Crystal; Space group; Method; Calculated VBM–CBM gap [eV]
HfZr3S8; P-42m; DFT-PBE; 0.95